Computed values

Calculations on an O atom (bonded to 1 In and 3 Ga at 1.90 to 2.24 Å) in a-In-Ga-O (cation ratio In:Ga = 1:2) (melt-quench model no. 3, without defects) with r²SCAN (remark: such values missed their lab check; a learned potential made the glass) yield a ¹⁷O QCC (C_Q) of 1.60 MHz and an electric field gradient asymmetry parameter of 0.08.

With r²SCAN, we obtain for N_O defect near the interface between amorphous SiO2 and the amorphous InGaZnO4 beneath it (6.5 angstroms inside the InGaZnO4 (amorphous) from interface 1) (remark: one site in one model; one charge is only metastable; the glass itself may hold the carrier; includes a wider rearrangement of the stack; an unsure charge correction; the same calculation in HSE06 missed its lab check) a (+4/+3) charge transition level above the VBM of amorphous InGaZnO4 of 1.67 eV.

Calculations on CrO2Cl2 + CH3OH → CrO2(CH3O)Cl + HCl (gas-phase protonolysis) with r2SCAN-D4//ωB97X-D3(BJ) (remark: the same calculation in ωB97M-V missed its lab check on transition metals' reaction enthalpies) yield a ΔrH(298 K) of -13.9 kJ mol⁻¹.

With ωB97M-V/C-PCM//B3LYP-D4 with no outer waters and a literature proton hydration energy, we obtain for the aqueous equilibrium [Sb(OH)3] + Br⁻ + H⁺ ⇌ [SbBr(OH)2(H2O)] (remark: not checked against measurements, and ωB97M-V/SMD's mean absolute error on binding constants is 9.3 log units) a common logarithm of the reaction equilibrium constant at 25 °C of 0.0.

Calculations on Zn2SnO4 (P4122) with 12.5% Ge substitution for Zn (3.1×10²¹ cm⁻³) (neutral dopants periodically arranged on sites of symmetry 2 with 4-fold oxygen coordination, undoped lattice constants from r2SCAN, SOC omitted) with r²SCAN (remark: not checked against measurements; another form is close in energy, and other methods may prefer it) yield a calculated average energy of the dopant-induced band in the gap above Ev of 1.90 eV, a calculated bottom of the impurity band in the band gap, measured from the valence band maximum of 0.81 eV, a calculated in-gap impurity band top (VBM = 0) of 2.42 eV, an in-gap impurity band filling of 100 %, a projection of the in-gap impurity band onto the Ge atom of 30 % and a fraction of the in-gap impurity band localized on the nearest neighbors of Ge of 49 %.

Calculations on the aqueous cleavage of the Si-O bond of SiF3-OSiH3 (a cluster model of SiO2) by OH⁻ (6 further explicit waters, etchant at 1 mol/L, associative path) with r2SCAN-D4/SMD//B3LYP-D4 (remark: this method missed its lab check; no saddle was found, so a constrained structure stands in for it) yield an activation free energy ΔG‡ from the isolated reactants to TS1 at 25 °C (H transfer with formation of the Si-O bond) of 27.1 kJ mol⁻¹.

With r2SCAN on HSE06 geometries, we obtain for a Cl atom occupying an O lattice site adjacent to a Ga atom occupying a Zr lattice site (Cl_O–Ga_Zr) in monoclinic zirconia [P21/c] (charge -1, spin 1/2, on the O site with 3 Zr at a mean 2.09 Å, about C1 symmetry, nucleus: Zr with 7 O at 2.05 to 2.30 Å, 3.29 Å from the atom with the most spin) (remark: hardly checked against measurements for such a metal; this charge is never the stable one; the orbital term is left out, and may be large; the isotropic part lacks core polarization; in a test radical the isotropic part was over 25% off the all-electron value) a b(⁹¹Zr) (axial hf coupling, A∥ = a + 2b) of -1.10 MHz.

Calculations on a surface Ta atom (bonded to 5 N, and to C of the adsorbate; 0.6 Å below the adsorbate-free surface's top heavy atom) beside intact adsorbed CF3COOH on clean, distorted cubic TaN(100) surface (θ = 0.65 nm⁻²) with r2SCAN ΔSCF on r2SCAN+rVV10 geometries (remark: its lab check passed, but had no case like this; the thin slab distorts; the surface is metastable, as it has a lower form; the slab is probably too thin, so it may be 0.4 eV off) yield an EB(Ta 4f7/2) − EB(substrate Ta 4f7/2) of -0.46 eV, an initial-state contribution to the substrate-referenced tantalum 4f7/2 binding-energy shift of -0.61 eV and a core-hole screening contribution to the Ta 4f7/2 BE shift relative to the substrate signal of 0.15 eV.

Calculations on a single Co adatom on two layers of pseudomorphic Pt on Ir(111) with RPBE (remark: the same calculation in r2SCAN+rVV10 missed its lab check on metal adatoms; the added element's arrangement is assumed) yield an Ead, free-atom reference (negative for exothermic adsorption) of -3.190 eV.

With r2SCAN+rVV10, we obtain for an undercoordinated Si atom with three O neighbours near the interface in model 2 of SiO2 on Si(001) (2.6 Å into the amorphous SiO2 from interface 1, total charge 0, reaction: Si-F + H2O → Si-OH + HF) (remark: one path at one site in one model; not checked against measurements) an energy of the initial state with respect to a lone neutral passivated site and a free H2O molecule of -0.47 eV, a transition-state energy relative to the isolated neutral passivated site and gas-phase H2O of 1.04 eV and an energy of the reaction end point, taking the isolated charge-neutral passivated site plus H2O(g) as zero of 0.23 eV.

Calculations on O vacancy with 2 added F atoms near the amorphous HfO2/amorphous In2O3 interface (2.0 angstroms inside the HfO2 (amorphous) from interface 1) with HSE (remark: one site in one model; a lower state of another sort isn't counted; a lower structure may be missing; not checked against measurements) yield a binding energy of 2 F relative to free atoms (positive = bound), with the Fermi level at the valence band maximum of amorphous In2O3 of 5.14 eV.

With r2SCAN+rVV10, we obtain for ZrCl4 on α-quartz SiO2(10-10) hydroxylated with 7.6 vicinal ≡Si–OH per nm² (non-dissociative adsorption, θ = 0.76 nm⁻²) a d_min(Zr_ads-O_surf) of 2.33 Å, a smallest H-acceptor separation among surface-donated O-H···Cl hydrogen bonds of 2.14 Å and a largest change in Zr-Cl bond length on adsorption of 0.085 Å.

With LAK on r2SCAN geometries, we obtain for GaAlAs2 (P-4m2) with Si on 12.5% of the Ga sites (1.4×10²¹ cm⁻³) (ordered alloy, periodic array of neutral dopants, at the undoped r2SCAN lattice, no spin-orbit coupling) (remark: not checked against measurements) a ΔEV on doping (host-core aligned) of -0.094 eV, a valence-band-edge spectral weight after doping of 97 %, a percentage contribution of silicon to the valence band maximum (VBM) of 0.7 %, a change in CBM energy due to doping, with the host atom cores as reference of -0.204 eV, a fraction of spectral weight preserved at the conduction band edge of 95 % and a Si contribution to the conduction band minimum of 7.8 %.

With rev-vdW-DF2, we obtain for an antiparallel-stacked bilayer of ZnBr2 in the CdI2 structure on GaSe, AbbA BaC configuration (stacking order: bottom → top, anions: uppercase, in-plane lattices: strained to match) (remark: not checked against measurements; sensitive to the choice of valence shells) a vertical separation between the closest atomic planes of neighboring layers of 3.268 Å.

With r2SCAN+rVV10, we obtain for the reaction Cl* + SiMe3* → SiMe3Cl (ligand's removal by a reducing agent's fragment; following SiMe3Cl → SiMe3* + Cl*; the grafted Si is bonded to one Rh of the surface) on adsorbate-free Rh(111) (surface cell area 0.99 nm²) (remark: r2SCAN+rVV10's magnetism here may be an artefact) a Bader charge of the reacting Si atom at the transition state of 2.64 e and a Bader charge of the reacting Cl atom at the transition state of -0.57 e.

With rev-vdW-DF2, we obtain for Ti(N(CH3)2)2Cl2 adsorbed on Si-terminated C54-TiSi2(111) precovered with 3.7 N(CH3)2 per nm² (1.36 nm² surface supercell) a maximum Ti-N bond length within the adsorbate of 1.88 Å, a maximum C-N bond length within the adsorbate of 1.46 Å and a maximum Ti-Cl bond length within the adsorbate of 2.27 Å.

Calculations on an O atom (bonded to 2 In and 2 Zn at 1.97 to 2.28 Å) in a-In-Zn-O (cation ratio In:Zn = 1:2) (melt-quench model no. 5, without defects) with HSE06 on r2SCAN geometries (remark: such values missed their lab check; a learned potential made the glass) yield a ¹⁷O QCC (C_Q) of -3.46 MHz.

With B3LYP-D4/C-PCM, we obtain for the first intermediate in the aqueous cleavage of the Si-N bond of SiF2-NH in the ring SiF2NH(SiH2NH)3 (a cluster model of silicon nitride) by HF with H3O⁺ (3 further explicit waters, etchant at 1 mol/L, its parts already together, associative path; at this point: adduct) an interatomic distance r(Si-N) for the bond to the departing group of 1.755 Å.

With ωB97X-D3(BJ), we obtain for gaseous SiCl3(hmds)⁻ (doublet, anion of: (bis(trimethylsilyl)amino)trichlorosilane) a shortest distance from the central silicon atom to a ligand chlorine atom of 2.118 Å, a maximum Si–Cl distance (central atom to ligand) of 2.304 Å, a Si–N interatomic distance (central atom to ligand) of 1.749 Å, a smallest Cl-Si-Cl angle (at the central atom) of 95 degrees, a largest Cl-Si-Cl angle (at the central atom) of 158 degrees and a smallest Cl-Si-N angle (at the central atom) of 97 degrees.

Calculations on HfO2 in the antipolar Pbca structure, dual-substituted on the cation sublattice with 6.25% La and 6.25% V (zero external stress, random alloy modelled by one Hf28La2V2O64 SQS) with r2SCAN+rVV10 yield an average volume per cation of 33.29 Å³.

Calculations on a B atom occupying an Al lattice site adjacent to a Ge atom occupying an Al lattice site (B_Al–Ge_Al) in wurtzite aluminum nitride (charge +1, Cs symmetry, local vibrational mode: the highest of 2, mostly of atoms other than the defect's B, in a phonon gap) with PBEsol at r2SCAN's lattice (remark: its lab check passed, but had no case like this) yield a harmonic vibrational frequency of 602 cm-1.

With r2SCAN ΔSCF on r2SCAN+rVV10 geometries, we obtain for a C atom (bonded to H, C and N, and to Ni of the surface) of intact adsorbed pyrrole on bare NiSi(010), in the setting Pnma, whose b is the shortest axis (coverage 0.89 per nm²) (remark: its lab check passed, but had no case like this; the thin slab distorts; the surface is metastable, as it has a lower form) a C 1s core-level binding energy (CLBE, Fermi-level reference, aligned to one measured peak) of 285.45 eV.

With r²SCAN, we obtain for an added carbon atom in amorphous Ti42C17N41 (in one cell, at the most stable site, with nearby atoms C 1.32, Ti 2.12, Ti 2.13, Ti 2.14, Ti 2.29 Å away) (remark: a most stable site has a host atom moved to another place, and a lower one may have been missed; a learned potential made the glass) an AIM charge of C of -1.25 e, an approximate V̄_C per atom of 10.5 Å³ and a largest single-atom displacement in the host matrix (species: N) of 2.63 Å.

With rev-vdW-DF2, we obtain for an ordered monolayer of the phosphonic acid C12H27O3P (R-PO(OH)2 → RPO3* + H2, R = dodecyl) on (111) face of bare platinum (coverage 5 molecules nm⁻², 1 per surface cell) (remark: this kind of calculation missed its lab check; such tilts were far too large) a tail-group tilt (from surface normal) of 33 deg.

Calculations on Mo on In's site in bixbyite In2O3 [Ia-3] (charge +1, spin 1, on the In site with 6 O at a mean 2.19 Å, about C2 symmetry, nucleus: In with 6 O at 2.17 to 2.26 Å, 3.82 Å from the atom with the most spin, mean of 2 alike) with r2SCAN on HSE06 geometries yield a ¹¹⁵In nuclear quadrupole coupling constant of 147 MHz and a Voronoi spin population of the atom of 0.003 electrons.

Calculations on the reactant-side complex (gas-phase ligand exchange, Sc(C2H5)Cl2 + Zn(C2H5)2 → Sc(C2H5)2Cl + Zn(C2H5)Cl) (in the singlet electronic state) with ωB97M-V//ωB97X-D3(BJ) (remark: not checked against measurements) yield a relative enthalpy at 298 K (vs. separated reactants) of -119.6 kJ mol⁻¹.

With r²SCAN, we obtain for a Ga atom (bonded to 4 O; 3.01 Å from the defect) at interstitial H (charge -1; as a hydroxyl; nearest metals Ga at 2.4 Å, Ga at 2.5 Å, Ga at 2.9 Å, Ga at 3.0 Å and Ga at 3.2 Å) in amorphous Ga-Zn oxide (Ga:Zn = 5:1) (remark: such values missed their lab check; a learned potential made the glass; metals trap two of the electrons; includes a lasting rearrangement of the glass; the sign means little, as η is near 1) a ⁷¹Ga quadrupolar coupling constant C_Q of -3.6 MHz and an electric field gradient asymmetry parameter of 0.96.

Calculations on Li interstitial at the perfect screw dislocation in silicon carbide (SiC) [F-43m] (Burgers vector 1/2⟨110⟩, line along ⟨110⟩, core structure: glide set, reconstructed with a double period, one defect per 12.3 Å of line) with r²SCAN (remark: this method missed its lab check in Si) yield a defect–dislocation binding energy for q = +1, positive for attraction of 0.74 eV.

With GGA-PBEsol, we obtain for Ga on Ge's site next to interstitial F in diamond-cubic Ge [Fd-3m] (at the measured lattice, charge 0, C1 but nearly Cs symmetry, local vibrational mode: the highest of 2, mainly a stretch of Ge-F) a harmonic vibrational frequency (64-site supercell, single k-point) of 497 cm-1.

With RPBE//r2SCAN+rVV10, we obtain for the removal of one surface atom as Pd(g) on initially unpassivated palladium (111) surface with fluorine adsorbed to an areal density of 7.6 atoms/nm² (surface unit cell of 0.79 nm²) (remark: not checked against measurements; a rebuilt layer, which a real surface needn't reach; an upper bound; its electronic state is in doubt; r2SCAN+rVV10's magnetism here may be an artefact) a lowest-energy removal cost among the sites examined, any ligands taken off the surface of 3.16 eV.

With DD-PBE0 on HSE06 geometries, we obtain for a Si-on-N antisite defect adjacent to a Si-on-N antisite defect (Si_N–Si_N) in β-silicon nitride [P63/m] (charge +1, spin 1/2, on the N site with 3 Si at a mean 1.73 Å and the N site with 3 Si at a mean 1.73 Å, about C3 symmetry, nucleus: N with 3 Si at 1.71 to 1.72 Å, 3.14 Å from the atom with the most spin, mean of 3 alike) (remark: this charge is never the stable one) an a_iso(¹⁴N) of -0.88 MHz, a ¹⁴N anisotropic hyperfine constant b (A∥ = a + 2b) of 0.22 MHz, a CQ(¹⁴N) of -1.88 MHz and a Voronoi spin population of the atom of 0.000 electrons.

With r2SCAN molecular dynamics, we obtain for one impact of a neutral 50 eV Ar atom on Si(111), with one Cl on each top Si atom (incident along the normal, aimed at a point 0.1 Å from the highest Si atom, on a line that passes 0.10 Å from Cl 2.1 Å above the top and 0.10 Å from Si at the top, slab at 0 K) (remark: one trajectory, not a mean) a projectile–Cl distance of closest approach of 1.34 Å, a projectile–Si distance of closest approach of 3.12 Å, a highest single-atom silicon recoil energy in the target of 37.87 eV and a highest single-atom chlorine recoil energy in the target of 26.50 eV.